Calculated properties

| Crystal | Symmetry | System | Functional | Remark | Result | observed |
|---|---|---|---|---|---|---|
| Cr5S8 | C2/m | - | PBEsol | not the ground state | a 10.42 Å; unit-cell parameter b 6.765 Å; length of lattice vector c 7.764 Å | - |
| BeCdSn2As4 | I-42m | Mg substituting for Be, 1 in 5 | r²SCAN | - | a 5.923 Å; length of lattice vector c 11.66 Å; average nearest-neighbor distance at the 4-coordinate dopant site 2.553 Å; ΔV/V (per-atom volumes) 2.232 % | - |
| In4Te2SeS | R3m | P substituting for Te (site 2 of 2), 1 in 8 | r2SCAN+D3(BJ) | - | a 4.147 Å; length of lattice vector c 49.90 Å; average nearest-neighbor distance at the 3-coordinate dopant site 2.505 Å; ΔV/V (per-atom volumes) -2.322 % | - |
| RhBa₄O₆ | No. 139 | Sr-for-Ba substitution (6-fold site), 1 of 12 replaced | r²SCAN | - | a 3.975 Å; length of lattice vector c 24.09 Å; ΔV/V (per-atom volumes) -1.073 % | - |
| NpAs₂ (neptunium diarsenide) | No. 129 | - | PBEsol | - | a 3.908 Å; length of lattice vector c 7.913 Å; mass density 10.63 g/cm3; mean nearest-neighbour distance 2.798 Å; minimum atomic pair distance r_min 2.763 Å | a = 3.962, c = 8.115 Å (ZrSiS type) |
| Pb2CdSeTe2 | C2/m | - | HSE06 | - | a 14.77 Å; unit-cell parameter b 4.425 Å; length of lattice vector c 12.63 Å; mass density 7.652 g/cm3; mean nearest-neighbour distance 2.971 Å; conventional unit-cell parameter β 115.2 deg | - |
| zircon gadolinium vanadate | - | Zr-for-Gd substitution, 1 of 6 replaced | PBEsol | - | a 7.120 Å; length of lattice vector c 6.258 Å; average nearest-neighbor distance at the 8-coordinate dopant site 2.248 Å; ΔV/V (per-atom volumes) -2.411 % | - |
| Pd₆Ge₂S | No. 189 | - | r²SCAN | - | a 6.875 Å; length of lattice vector c 3.286 Å; mass density 10.07 g/cm3; mean nearest-neighbour distance 2.540 Å; minimum atomic pair distance r_min 2.481 Å | - |
| Mo₃TiSe₃Te₅ | No. 1 | - | r2SCAN+rVV10 | - | a 3.489 Å; unit-cell parameter b 6.065 Å; length of lattice vector c 14.07 Å | - |
| Sn₂Si₅ | No. 1 | - | r²SCAN | - | a 4.048 Å; unit-cell parameter b 9.117 Å; length of lattice vector c 10.00 Å | - |
| Ti8GaC4 | I4/m | Zr substituting for Ti (site 2 of 2), 4.17% Zr | r²SCAN | - | a 10.59 Å; length of lattice vector c 3.120 Å; average nearest-neighbor distance at the 3-coordinate dopant site 2.263 Å; ΔV/V (per-atom volumes) 1.051 % | - |
| 2H-tin disulfide | No. 164 | Re-for-Sn substitution, 1 of 9 replaced | r2SCAN+rVV10 | - | a 3.651 Å; length of lattice vector c 5.924 Å; average nearest-neighbor distance at the 6-coordinate dopant site 2.431 Å; ΔV/V (per-atom volumes) -1.213 % | - |
| Sc2S | P4/nmm | - | r²SCAN | - | a 3.662 Å; length of lattice vector c 9.176 Å | - |
| A15 Nb₃Si | No. 223 | Sn-for-Nb substitution, 1 of 24 replaced | r²SCAN | - | a 5.117 Å; average nearest-neighbor distance at the 14-coordinate dopant site 3.040 Å; ΔV/V (per-atom volumes) 1.103 % | - |
| A15 Mo₃Ge | No. 223 | Zr-for-Mo substitution, 1 of 24 replaced | r²SCAN | - | a 4.952 Å; average nearest-neighbor distance at the 14-coordinate dopant site 2.902 Å; ΔV/V (per-atom volumes) 1.068 % | - |
| Au₄SiO₄ | No. 86 | - | r²SCAN | - | a 6.951 Å; mass density 10.94 g/cm3; avg. distance from Si to its 4 NNs 1.648 Å | - |